Computed values

Crystal & Space group & System & Functional & Remark & Result & experiment \\
\hline
MgZn3W4O16 & P2 & neutral Mg interstitial, 24-atom cell & M08-HX & doubtful & theoretical widest gap in the density of states around E$_F$ 4.355 eV & - \\
AlBNSb & P3m1, no. 156 & - & r2SCAN meta-GGA & - & a-axis length 3.411 Å; lattice parameter c 5.762 Å; density ρ 4.964 g/cm3; average nearest-neighbor distance ⟨d$_{NN}$⟩ 1.858 Å; mean interatomic distance between antimony and its 3 nearest neighbouring atoms 2.224 Å & - \\
Pb4SSe3 & P21/m & neutral Se vacancy (site 3 of 3), 32-atom cell, from the pure elements & r2SCAN+rVV10+SOC & - & formation energy 2.3 eV & - \\
shandite-type Ni$_3$In$_2$Se$_2$ & - & Pt$_{\mathrm{Ni}}$ defect, 1/12 substitution & vdW-DF-cx & doubtful: it includes the strain energy of another functional's geometry & substitutional energy -0.1 eV & - \\
Fr$_3$HF$_2$ & P$\bar{3}$m1, no. 164 & - & HSE06 hybrid DFT & - & a-axis length 4.453 Å; lattice parameter c 10.97 Å; density ρ 6.240 g/cm3; average nearest-neighbor distance ⟨d$_{NN}$⟩ 3.137 Å; mean interatomic distance between fluorine and its 6 nearest neighbouring atoms 3.120 Å & - \\
TaAl & P6$_3$/mmc, no. 194 & - & PET-MAD-S 1.6 (machine-learned potential) & - & E$_{form}$ -0.2 eV/atom & TaAl (phase not stated): formation enthalpy = -19.2 kcal/mol (298 K) \\
AgCuSb & P4/nmm, no. 129 & (100) facet, d$_{slab}$ = 12.5 Å & HSE06 hybrid DFT & doubtful: it includes the strain energy of another functional's geometry & surface energy γ 0.7 J/m² & - \\
Ta$_2$Mo & C2/m, no. 12 & - & HSE06 hybrid DFT & doubtful: it includes the strain energy of another functional's geometry & E$_{form}$ -0.2 eV/atom & - \\
hexagonal delafossite ScCuO$_2$ & - & Ta$_{\mathrm{Sc}}$ defect, 1/8 substitution & WC & doubtful: it includes the strain energy of another functional's geometry & substitutional energy 3.6 eV & - \\
CdHg$_2$SeTe$_2$ & C2, no. 5 & Al$_{\mathrm{Cd}}$ defect, 1/4 substitution & r2SCAN meta-GGA & - & a-axis length 7.528 Å; lattice parameter b 4.692 Å; lattice parameter c 10.45 Å; ⟨d$_{NN}$⟩ (dopant site, 4-fold coordination) 2.659 Å; relative change in volume per atom -2.336 % & - \\
Cu$_2$CdSiSe$_3$Te & Cm, no. 8 & (010) facet, d$_{slab}$ = 4.1 Å & HSE06 hybrid DFT & - & CBM depth below vacuum 3.6 eV & - \\
Sr3Rh8B6 & Fmmm & neutral Rh vacancy (site 3 of 3), 34-atom cell & r2SCAN meta-GGA & - & near-Fermi-level density of states (DOS, window half-width ≈ 0.4 eV) 0.259 states/eV per atom & - \\
Y$_2$PtNiC & P4/mmm, no. 123 & neutral V$_{\mathrm{Pt}}$ defect, 30 atoms/cell & r2SCAN meta-GGA & - & average nearest-neighbor outward relaxation at the defect site 0.041 Å; maximum host-atom displacement 0.043 Å & - \\
In$_7$P$_2$Sb$_5$ & P1, no. 1 & Te$_{\mathrm{Sb}}$ defect (site 5 of 5), 1/10 substitution & TM & - & theoretical HOMO-LUMO gap 0.000 eV & - \\
CrNi$_7$ & Fm$\bar{3}$m, no. 225 & Pd$_{\mathrm{Ni}}$ defect (next to 12 Ni), 1/28 substitution & PET-OMat-S (machine-learned potential) & - & substitutional energy 0.2 eV & - \\
TiTaSi & P4/nmm, no. 129 & - & DFT (PBEsol) & - & near-Fermi-level density of states (DOS, window half-width ≈ 0.2 eV) 0.579 states/eV per atom; arithmetic mean of the Voigt and Reuss shear moduli 88.29 GPa; Young's modulus (Voigt–Reuss–Hill average) 228.9 GPa; second-order elastic constant C$_{11}$ 253.4 GPa; second-order elastic constant C$_{12}$ 188.3 GPa; second-order elastic constant C$_{13}$ 107.0 GPa & - \\
LaAgOSe & P4/nmm & - & DFT (PBEsol) & - & minimum optical phonon frequency ω$_{min}$ at the Γ point (imaginary modes negative) 46.62 1/cm & - \\
MnRh$_2$S$_4$ & I4$_1$/amd, no. 141 & Pt$_{\mathrm{Rh}}$ defect, 1/8 substitution & BEEF-vdW & - & substitutional energy 0.9 eV & - \\
V$_2$Cr$_3$ & I4/mmm, no. 139 & neutral Cr$_{\mathrm{V}}$ defect, 25 atoms/cell & AM05 & - & near-Fermi-level density of states (DOS, window half-width ≈ 0.4 eV) 0.710 states/eV per atom & - \\
TiW$_3$ & Immm, no. 71 & (010) facet, d$_{slab}$ = 6.6 Å & r2SCAN+SOC & - & near-Fermi-level density of states (DOS, window half-width ≈ 0.2 eV) 1.074 states/eV per atom & - \\
Ta$_3$W$_3$C$_2$N$_4$ & P3m1, no. 156 & substitutional vanadium on the W site (site 2 of 3), 16.7% V doping & DFT (PBEsol) & - & near-Fermi-level density of states (DOS, window half-width ≈ 0.4 eV) 0.203 states/eV per atom & - \\
Pt5Cu6Zn & Immm & (001) surface, 5.7 Å film & r2SCAN meta-GGA & - & near-Fermi-level density of states (DOS, window half-width ≈ 0.2 eV) 0.507 states/eV per atom & - \\
Mg$_3$YCu$_8$ & Cm, no. 8 & - & r2SCAN meta-GGA & - & a-axis length 8.618 Å; lattice parameter b 4.968 Å; lattice parameter c 8.730 Å & - \\
Au$_4$Si & C222$_1$, no. 20 & (001) facet, d$_{slab}$ = 11.7 Å & HSE12s & - & near-Fermi-level density of states (DOS, window half-width ≈ 0.2 eV) 0.255 states/eV per atom & - \\
HgZn$_2$SSe$_2$ & Imm2, no. 44 & (010) facet, d$_{slab}$ = 6.1 Å & DFT (PBEsol) & - & CBM depth below vacuum 4.2 eV & - \\
Li6NCl3 & P-3m1 & (11-20) surface, 5.4 Å film & DFT (PBEsol) & - & theoretical bandgap energy 1.6 eV & - \\
Pd$_8$AuSn$_2$ & Immm, no. 71 & neutral V$_{\mathrm{Pd}}$ defect (next to 1 Au, 8 Pd and 3 Sn), 33-atom supercell, elemental reference states & DFT (PBEsol) & - & formation energy 1.1 eV & - \\
Cu$_2$AlGaBr$_8$ & C2, no. 5 & - & DFT-LDA & - & alloy formation enthalpy from the I$\bar{4}$ parent compounds CuGaBr$_4$ and CuAlBr$_4$ 0.006 meV/atom & - \\
Pd$_2$AgZn & P4/mmm, no. 123 & - & AM05 & - & near-Fermi-level density of states (DOS, window half-width ≈ 0.4 eV) 0.247 states/eV per atom & - \\
Y$_8$Sb$_3$PTe$_4$ & R$\bar{3}$m, no. 166 & neutral Sb$_{\mathrm{Y}}$ defect (next to 3 Sb and 3 Te), 32-atom supercell, elemental reference states & DFT (PBEsol) & - & formation energy 3.3 eV & - \\
Pt$_3$B & P6$_3$22, no. 182 & C$_{\mathrm{B}}$ defect, 1/6 substitution & r2SCAN meta-GGA & doubtful & substitutional energy 2.3 eV & - \\
Co$_5$Ni & P$\bar{6}$2m, no. 189 & (10$\bar{1}$0) facet, d$_{slab}$ = 3.7 Å & DFT (PBEsol) & - & surface energy γ 3.0 J/m² & - \\